Computed values

rev-vdW-DF2 gives Zn5PbSTe5 (P3m1, #156) (remark: doubtful: it includes the strain energy of another functional's geometry) a ΔHf of -0.39 eV/atom.

PET-OMat-S (machine-learned potential) gives AlGa2ScN4 (P-42m, #111) a ΔHf of -0.96 eV/atom.

DFT-PBEsol predicts that TiNbSr2O6 (I4/m, #87) has a ΔHf of -3.12 eV/atom.

PET-MAD-S 1.6 (machine-learned potential) predicts that rock-salt HgTe has a ΔHf of -0.06 eV/atom. When HgTe (F-43m) is measured, the formation enthalpy is -33.9 kJ/mol (298 K).

DFT-PBEsol predicts that VSnH3 (Cmcm, #63) (remark: doubtful: it includes the strain energy of another functional's geometry) has a ΔHf of 0.19 eV/atom.

DFT (r2SCAN) predicts that SnGe2Te3 (I4/mmm) (remark: doubtful: it includes the strain energy of another functional's geometry) has a ΔHf of -0.06 eV/atom.

PBE+U predicts that WFe6Ba4O16 (C2, #5) has a ΔHf of -2.29 eV/atom.

DFT (r2SCAN) predicts that NbW2Mo (Pmmm) has a ΔHf of -0.08 eV/atom.

DFT-PBEsol predicts that InAl2BSb4 (P3m1) has a ΔHf of 0.20 eV/atom.

DFT (r2SCAN) predicts that Nb2TaAsO10 (Amm2, #38) has a ΔHf of -2.42 eV/atom.

MACE-MPA-0 (machine-learned potential) predicts that NbZr2TiSi8 (Pmm2, #25) has a ΔHf of -0.56 eV/atom.

DFT-PBE predicts that Nb3Ru2N5 (R-3m, #166) has a ΔHf of -0.33 eV/atom.

SevenNet-0+D3(BJ) (machine-learned potential) gives KScSn2O6 (Amm2) a ΔHf of -2.07 eV/atom.

DFT-PBE predicts that AlGa3PSb3 (P3m1, #156) has a ΔHf of -0.16 eV/atom.

DFT-PBEsol predicts that Al3PAsSb (Cm, #8) has a ΔHf of -0.34 eV/atom.

LAK gives NaCl-type SrO a ΔHf of -3.03 eV/atom. In the lab, SrO (Fm-3m) shows a formation enthalpy of -592 kJ/mol, or -3.07 eV/atom (298 K).

PBE+U predicts that NbFePb2O6 (Fm-3m, #225) has a ΔHf of -2.08 eV/atom.

DFT-PBEsol gives Al2MoB2 (Imm2, #44) a ΔHf of 0.03 eV/atom.

DFT-PBE predicts that Cr4ZrSi2 (P42/mnm, #136) has a ΔHf of -0.32 eV/atom.

DFT-PBEsol gives Zn2HgSeTe2 (I-4m2) a ΔHf of -0.36 eV/atom.

DFT (LDA) predicts that Cd2HgSeTe2 (I-4m2, #119) has a ΔHf of -0.34 eV/atom.

DFT-PBE predicts that CrV3Pr (Pbcm, #57) has a ΔHf of 0.45 eV/atom.

PET-OMat-S (machine-learned potential) predicts that Al5Ga3Sr2 (P2, #3) has a ΔHf of -0.31 eV/atom.

PBE+D3(BJ) gives GaInS2 (P-6m2, #187) a ΔHf of -0.63 eV/atom.